Calculated properties

Task: estimate the r2SCAN+rVV10 result for a top La atom (originally bonded to 9 F) carrying 3 CF3COO (the surface has 3 F fewer) on (0001) facet of LaF3 (1.33 nm² cell).
Answer: q_Bader(La) 2.38 e, total ligand charge by Bader partitioning -2.39 e, outward shift of the La atom 0.00 Å, shortest surface bond of the La atom 2.39 Å and remaining surface coordination of the La atom, ligands excluded 7